## OH-terminated disordered RuO2 layer on Ru(0001) at 3.8 OH/nm², modelling native ruthenium oxide, reaction AlMe2(OiPr) → C5H12AlO* + H* (by C-H scission; AlMe2(OiPr) = isopropoxodimethylaluminium), A = 1.57 nm², P = 10 Pa
transition-state theory on optB88-vdW//r2SCAN+rVV10 results
remark: r2SCAN+rVV10 missed its lab check on sticking probabilities; a lower, reacted state exists; its electronic state is in doubt; one patch of a glass that a learned potential made; other bonds change too; the adsorbed molecule has a nearly broken bond; the reference surface relaxed to a lower form; with estimated vibrations
log10 of the rate constant of the reaction from the adsorbed state in s⁻¹ (250 °C): -6.5

## W (110), bare, reaction C2H5S* + H2 → EtSH + H* at a full inhibitor layer of ethanethiol (bound by EtSH → C2H5S* + ½ H2; 6.1 per nm²), A = 1.48 nm², P = 10 Pa
transition-state theory on optB88-vdW//r2SCAN+rVV10 results
remark: r2SCAN+rVV10 missed its lab check on layers' densities and losses; a higher saddle may lie on the way; an unconfirmed saddle; the saddle covers only an earlier part of the step
log10 of the rate constant of the reaction from the adsorbed state in s⁻¹ (250 °C): 1.1
log10 of the reaction probability per collision (250 °C): -13.6

## pristine TiN(100), reaction [C7H8N]* + MoO2Cl2 → Cl* + [C7H8N]MoO2Cl at a full inhibitor layer of p-toluidine (bound by toluidine → C7H8N* + ½ H2; 5.6 per nm²), less one molecule per cell,, A = 1.78 nm², P = 10 Pa
transition-state theory on optB88-vdW//r2SCAN+rVV10 results
remark: not checked against measurements; from a constrained structure, not a true saddle; the top may be a constrained point on the way into the layer; with estimated vibrations
log10 of the rate constant of the reaction from the adsorbed state in s⁻¹ (400 °C): -4.3

## Cu (111), bare, reaction Ru(PhEt)(Et-chd) → Ru(PhEt)* + Et-chd* (Ru(PhEt)(Et-chd) = (1-ethyl-1,4-cyclohexadiene)(ethylbenzene)ruthenium) at a full inhibitor layer of butanethiol (bound by BuSH → C4H9S* + ½ H2; 6.1 per nm²), A = 1.48 nm², P = 10 Pa
transition-state theory on optB88-vdW//r2SCAN+rVV10 results
remark: not checked against measurements; a structure isn't fully relaxed; a surface atom is drawn up, over an unknown barrier; from a constrained structure, not a true saddle; its electronic state is in doubt; with estimated vibrations
log10 of the rate constant of the reaction from the adsorbed state in s⁻¹ (250 °C): -26.2

## clean distorted cubic-phase TaN(100), reaction Hf(NEtMe)4 → C12H31HfN4* + H* (by C-H scission, with the H going to the surface's N; Hf(NEtMe)4 = tetrakis(ethylmethylamido)hafnium), A = 1.54 nm², P = 10 Pa
transition-state theory on rev-vdW-DF2//r2SCAN+rVV10 results
remark: this method missed its lab check on sticking probabilities; a structure isn't fully relaxed; its electronic state is in doubt; the ideal slab's distortion is peculiar to this cell; with estimated vibrations
log10 of the rate constant of the reaction from the adsorbed state in s⁻¹ (250 °C): 3.8

## amorphous HfO2 with 6.7 OH per nm², reaction acetone → acetone* (bound by its C and its O), 1.19 nm² cell, gas at 10 Pa
transition-state theory on optB88-vdW//r2SCAN+rVV10 results
remark: r2SCAN+rVV10 missed its lab check on sticking probabilities; one patch of a glass that a learned potential made; with estimated vibrations
log10 of the rate constant of the reaction from the adsorbed state in s⁻¹ (250 °C): 6.1

## amorphous Si3N4 with 4.3 NH2 and 4.3 NH per nm², reaction N-H* + HfCp(NMe2)3 → N-Hf(C5H5)(NMe2)2* + HNMe2 (HfCp(NMe2)3 = (cyclopentadienyl)tris(dimethylamido)hafnium) at a full inhibitor layer of octylphosphonic acid (bound by OctPO3H2 + NH2* → PC8H18O3* + NH3; 4.3 per nm²), less one molecule per cell,, 1.16 nm² cell, gas at 10 Pa
transition-state theory on ωB97M-V//r2SCAN+rVV10 results
remark: not checked against measurements; from a constrained structure, not a true saddle; its edge-sharing tetrahedra may be unusually reactive; one patch of a glass that a learned potential made; the reference layer relaxed to a lower form; the slab has a lower form; with estimated vibrations
log10 of the rate constant of the reaction from the adsorbed state in s⁻¹ (250 °C): -47.0

## Ru (0001), bare, reaction Ru(tmm)(CO)3 → Ru(tmm)(CO)3* (between the inhibitors; Ru(tmm)(CO)3 = tricarbonyl(trimethylenemethane)ruthenium) at a full inhibitor layer of (3-aminopropyl)triethoxysilane (bound by APTES → SiC9H22NO3* + ½ H2; 1.3 per nm²), A = 1.57 nm², P = 10 Pa
transition-state theory on optB88-vdW//r2SCAN+rVV10 results
remark: not checked against measurements; from a constrained structure, not a true saddle; the top may be a constrained point on the way into the layer; with estimated vibrations
log10 of the rate constant of the reaction from the adsorbed state in s⁻¹ (250 °C): 7.1

## amorphous Al2O3 with 7.2 OH per nm², reaction C6H15Si* + H2 → C6H16Si + H* at a full inhibitor layer of butyl(dimethylamino)dimethylsilane (bound by SiMe2(nBu)(NMe2) + H* → SiC6H15* + C2H7N; 2.7 per nm²), 1.11 nm² cell, gas at 10 Pa
transition-state theory on optB88-vdW//r2SCAN+rVV10 results
remark: r2SCAN+rVV10 missed its lab check on layers' densities and losses; one patch of a glass that a learned potential made; the slab has a lower form; with estimated vibrations
log10 of the rate constant of the reaction from the adsorbed state in s⁻¹ (250 °C): -11.0

## hydroxylated rutile SnO2(110) carrying 4.7 terminal OH per nm² and 4.7 bridging OH per nm², reaction O-H* + MoO2Cl2 → O-MoOCl2(OH)*, A = 1.29 nm², P = 10 Pa
transition-state theory on rev-vdW-DF2//r2SCAN+rVV10 results
remark: this method missed its lab check on sticking probabilities; a lower path may exist; other bonds change too; sensitive to the slab's thickness; with estimated vibrations
log10 of the rate constant of the reaction from the adsorbed state in s⁻¹ (250 °C): 9.0

## ZnO(0001) (wurtzite, hydroxylated, bridging OH 5.6/nm²), reaction HfCp(NMe2)3 → Hf(C5H5)(NMe2)2* + NMe2* (HfCp(NMe2)3 = (cyclopentadienyl)tris(dimethylamido)hafnium), A = 1.08 nm², P = 10 Pa
transition-state theory on HSE06-D3(BJ)//r2SCAN+rVV10 results
remark: r2SCAN+rVV10 missed its lab check on sticking probabilities; a lower, reacted state exists; includes a rearrangement of the surface; the adsorbed molecule has a nearly broken bond; the polar slab has an unscreened field; the saddle may be that of another motion; with estimated vibrations
log10 of the rate constant of the reaction from the adsorbed state in s⁻¹ (250 °C): 5.5

## bare Mo(110), reaction AlCl3 → AlCl2* + Cl* at a full inhibitor layer of butanethiol (bound by BuSH → C4H9S* + ½ H2; 5.9 per nm²), 1.54 nm² cell, gas at 10 Pa
transition-state theory on optB88-vdW//r2SCAN+rVV10 results
remark: not checked against measurements; from a constrained structure, not a true saddle; the inhibitors move aside, over an unknown barrier; the top may be a constrained point on the way into the layer; with estimated vibrations
log10 of the rate constant of the reaction from the adsorbed state in s⁻¹ (250 °C): -14.9

## Cu2O(100) with 5.6 bridging OH per nm² (a model of copper's native oxide), carrying the product of O-H* + Ru(EtCp)(NC4H4) → O-Ru(EtCp)* + pyrrole, reaction Ru(EtCp)* + H2 → RuH(EtCp)* + H* (with that H on an atom that held the fragment), 1.43 nm² cell, gas at 10 Pa
transition-state theory on rev-vdW-DF2//r2SCAN+rVV10 results
remark: not checked against measurements; a lower path may exist; the precursor's own reaction is doubtful; with estimated vibrations
log10 of the rate constant of the reaction from the adsorbed state in s⁻¹ (250 °C): 1.8

## bare Co(0001), reaction [C4H9O3P]H* + Ru(EtCp)2 → [C4H9O3P]Ru(EtCp)* + EtCpH (Ru(EtCp)2 = bis(ethylcyclopentadienyl)ruthenium) at a full inhibitor layer of butylphosphonic acid (bound by BuPO3H2 → PC4H10O3* + ½ H2; 5.4 per nm²), less one molecule per cell,, 1.47 nm² cell, gas at 10 Pa
transition-state theory on rev-vdW-DF2//r2SCAN+rVV10 results
remark: not checked against measurements; from a constrained structure, not a true saddle; with estimated vibrations
log10 of the rate constant of the reaction from the adsorbed state in s⁻¹ (250 °C): -27.6

## OH-terminated hexagonal La2O3(0001) at a coverage of 10.0 OH nm⁻², reaction HfCl4 → HfCl3* + Cl* at a full inhibitor layer of aniline (bound by aniline + OH* → C6H6N* + H2O; 3.3 per nm²), A = 1.20 nm², P = 10 Pa
transition-state theory on ωB97M-V//r2SCAN+rVV10 results
remark: not checked against measurements; from a constrained structure, not a true saddle; other bonds change too; the slab has a lower form; the surface has many forms, and lower ones may exist; the top may be a constrained point on the way into the layer; with estimated vibrations
log10 of the rate constant of the reaction from the adsorbed state in s⁻¹ (250 °C): 3.7

## hydroxylated monoclinic ZrO2(-111) with 4.5 bridging OH nm⁻², reaction [C5H7O2]* + Zr(NMe2)4 → NMe2* + [C5H7O2]Zr(NMe2)3* (Zr(NMe2)4 = tetrakis(dimethylamido)zirconium) at a full inhibitor layer of acetylacetone (enol) (bound by Hacac + OH* → C5H7O2* + H2O; 3.0 per nm²), A = 1.33 nm², P = 10 Pa
transition-state theory on rev-vdW-DF2//r2SCAN+rVV10 results
remark: not checked against measurements; a higher saddle may lie on the way; an unconfirmed saddle; with estimated vibrations
log10 of the rate constant of the reaction from the adsorbed state in s⁻¹ (250 °C): -19.0